Crystal; Space group; Functional; Result
tetragonal Ga₆NbTi; P4/mmm, tetragonal; r2SCAN; "interband ε2 (0.5 eV) 36; interband ε2 (0.75 eV) 20; interband ε2 (1 eV) 16; interband ε2 (1.25 eV) 16; interband ε2 (1.5 eV) 24; interband ε2 (2 eV) 20"
orthorhombic AlNi₆Sc₅; Immm, orthorhombic; r2SCAN; "interband ε2 (0.5 eV) 89; interband ε2 (0.75 eV) 29; interband ε2 (1 eV) 13; interband ε2 (1.25 eV) 8.5; interband ε2 (1.5 eV) 7.2; interband ε2 (2 eV) 7.4"
monoclinic GaRh₂Sr₂; C2/c, monoclinic; r2SCAN; "interband ε2 (3 eV) 9.6; interband ε2 (5 eV) 3.9"
TiNbP; Pnma; r2SCAN; "interband ε2 (0.5 eV) 64; interband ε2 (0.75 eV) 43; interband ε2 (1 eV) 34; interband ε2 (1.25 eV) 29; interband ε2 (1.5 eV) 29; interband ε2 (2 eV) 26"
orthorhombic Ni₃Zn₅; Cmmm, orthorhombic; r2SCAN; "interband ε2 (3 eV) 15; interband ε2 (5 eV) 8.7"
orthorhombic Sb₂Si₂Zr₅; Cmce, orthorhombic; r2SCAN; "interband ε2 (3 eV) 13; interband ε2 (5 eV) 11"
Th3Ni2B2C3; I4/mmm; r2SCAN; "interband ε2 (3 eV) 9.1; interband ε2 (5 eV) 7.7"
orthorhombic GaY₂Zn₂; Cmmm, orthorhombic; r2SCAN; "interband ε2 (3 eV) 14; interband ε2 (5 eV) 6.5"
TiFe6Sn6; P6/mmm; r2SCAN; "interband ε2 (3 eV) 18; interband ε2 (5 eV) 11"
rhombohedral MgPd₃Zn₃; R3̄m, rhombohedral; r2SCAN; "interband ε2 (0.5 eV) 92; interband ε2 (0.75 eV) 66; interband ε2 (1 eV) 38; interband ε2 (1.25 eV) 28; interband ε2 (1.5 eV) 18; interband ε2 (2 eV) 7.9"
YMgPd4In2; R-3m; r2SCAN; "interband ε2 (0.5 eV) 90; interband ε2 (0.75 eV) 40; interband ε2 (1 eV) 23; interband ε2 (1.25 eV) 13; interband ε2 (1.5 eV) 13; interband ε2 (2 eV) 11"
Sr4PtZn3; Pmm2; r2SCAN; "interband ε2 (3 eV) 4.3; interband ε2 (5 eV) 3.2"
tetragonal Al₂La₃; P4/mbm, tetragonal; r2SCAN; "interband ε2 (3 eV) 6.5; interband ε2 (5 eV) 5.8"
orthorhombic Hf₂In₃Ir₂Ti; Amm2, orthorhombic; r2SCAN; "interband ε2 (0.5 eV) 39; interband ε2 (0.75 eV) 56; interband ε2 (1 eV) 52; interband ε2 (1.25 eV) 44; interband ε2 (1.5 eV) 37; interband ε2 (2 eV) 28"
tetragonal GaMg₄Pd₅; P4/mmm, tetragonal; r2SCAN; "interband ε2 (0.5 eV) 69; interband ε2 (0.75 eV) 26; interband ε2 (1 eV) 16; interband ε2 (1.25 eV) 9.8; interband ε2 (1.5 eV) 6.7; interband ε2 (2 eV) 7.3"
Au2HfAl; P63/mmc; r2SCAN; "interband ε2 (0.5 eV) 21; interband ε2 (0.75 eV) 13; interband ε2 (1 eV) 18; interband ε2 (1.25 eV) 25; interband ε2 (1.5 eV) 30; interband ε2 (2 eV) 17"
monoclinic AuCoTh₂; P2₁/m, monoclinic; r2SCAN; "interband ε2 (0.5 eV) 108; interband ε2 (0.75 eV) 60; interband ε2 (1 eV) 43; interband ε2 (1.25 eV) 33; interband ε2 (1.5 eV) 28; interband ε2 (2 eV) 24"
triclinic IrRu₂V; P1, triclinic; r2SCAN; "interband ε2 (3 eV) 34; interband ε2 (5 eV) 10"
monoclinic GaHf₄Zr; C2/m, monoclinic; r2SCAN; "interband ε2 (0.5 eV) 87; interband ε2 (0.75 eV) 60; interband ε2 (1 eV) 46; interband ε2 (1.25 eV) 41; interband ε2 (1.5 eV) 33; interband ε2 (2 eV) 21"
triclinic Bi₂CoO₈Pd₃; P1̄, triclinic; r2SCAN+U; "interband ε2 (0.5 eV) 5.2; interband ε2 (0.75 eV) 2.0; interband ε2 (1 eV) 1.1; interband ε2 (1.25 eV) 1.3; interband ε2 (1.5 eV) 1.8; interband ε2 (2 eV) 3.3"
orthorhombic CuGe₂P₃; Imm2, orthorhombic; r2SCAN; "interband ε2 (0.5 eV) 2.0; interband ε2 (0.75 eV) 2.4; interband ε2 (1 eV) 2.6; interband ε2 (1.25 eV) 2.9; interband ε2 (1.5 eV) 4.2; interband ε2 (2 eV) 9.5"
tetragonal Cu₃Ge₄La₂Zn; P4̄m2, tetragonal; r2SCAN; "interband ε2 (0.5 eV) 79; interband ε2 (0.75 eV) 40; interband ε2 (1 eV) 23; interband ε2 (1.25 eV) 16; interband ε2 (1.5 eV) 17; interband ε2 (2 eV) 21"
monoclinic Ca₂Ga₃Ni; Cm, monoclinic; r2SCAN; "interband ε2 (0.5 eV) 64; interband ε2 (0.75 eV) 44; interband ε2 (1 eV) 37; interband ε2 (1.25 eV) 18; interband ε2 (1.5 eV) 21; interband ε2 (2 eV) 20"
tetragonal AlBaIn₂Mg; I4̄m2, tetragonal; r2SCAN; "interband ε2 (3 eV) 15; interband ε2 (5 eV) 3.9"
orthorhombic Au₂ScSi; Cmcm, orthorhombic; r2SCAN; "interband ε2 (3 eV) 17; interband ε2 (5 eV) 9.1"
cubic HfInNiPd; F4̄3m, cubic; r2SCAN; "interband ε2 (0.5 eV) 45; interband ε2 (0.75 eV) 37; interband ε2 (1 eV) 41; interband ε2 (1.25 eV) 21; interband ε2 (1.5 eV) 14; interband ε2 (2 eV) 14"
YbLu2Po4; P2/m; r2SCAN+rVV10; "interband ε2 (3 eV) 10; interband ε2 (5 eV) 11"
rhombohedral ordered Zr₀.₂₅Ti₀.₇₅Se₂; R3̄m, rhombohedral; r2SCAN+rVV10; "interband ε2 (3 eV) 5.0; interband ε2 (5 eV) 8.8"
monoclinic F₆GaIn₂; C2/m, monoclinic; r2SCAN; "interband ε2 (3 eV) 0.36; interband ε2 (5 eV) 0.48"
rhombohedral Ca₂Pd₃Pt₆Sr; R3̄m, rhombohedral; r2SCAN; "interband ε2 (3 eV) 9.4; interband ε2 (5 eV) 4.9"
hexagonal GaHfPt; P6̄2c, hexagonal; r2SCAN; "interband ε2 (0.5 eV) 27; interband ε2 (0.75 eV) 12; interband ε2 (1 eV) 18; interband ε2 (1.25 eV) 24; interband ε2 (1.5 eV) 27; interband ε2 (2 eV) 25"
cubic Gd₃OZn; Pm3̄m, cubic; r2SCAN; "interband ε2 (3 eV) 11; interband ε2 (5 eV) 5.3"